Crystal & Symmetry & Method & E$_{form}$ [eV atom⁻¹] & observed \\
\hline
Sr$_7$Ru$_3$O$_{13}$ (strontium ruthenium oxide) & Pbam & r2SCAN & -2.4 & - \\
InGe2O6 & P-31m & r2SCAN+rVV10 & -1.7 & - \\
RbBiO2 & Pbcn & r2SCAN+rVV10 & -1.5 & - \\
intermetallic WRe$_2$Al & Fm-3m & r2SCAN & -0.2 & - \\
BaMg2BiSb & P3m1 & r2SCAN & -0.9 & - \\
Pd$_6$PH$_2$ & P222$_1$ & r2SCAN & -0.3 & - \\
K$_5$Li$_2$Te$_2$ (potassium lithium telluride) & P4/nmm & r2SCAN & -0.8 & - \\
LaRuSi$_3$ (lanthanum ruthenium silicide) & Cmmm & r2SCAN & -0.6 & - \\
NdY2Ta3O12 & C2/c & r2SCAN & -3.5 & - \\
intermetallic Zn$_2$GaAl$_3$ & P6$_3$/mmc & optB86b-vdW & 0.0 & - \\
Ti$_3$PdN (titanium palladium nitride) & Pm-3m & r2SCAN & -1.1 & - \\
Lu$_2$O$_2$(O$_2$) & Fmmm & r2SCAN & -3.0 & - \\
Re3ON & P-3m1 & r2SCAN & -0.5 & - \\
TiSn$_6$O$_8$ (titanium tin oxide) & F-43m & r2SCAN & -1.7 & - \\
K$_4$ZnOS$_2$ & P2$_1$/c & HSE06 & -1.2 & - \\
cubic Ag2O & Pn-3m & r2SCAN+U & -0.2 & formation enthalpy -30.7 kJ/mol \\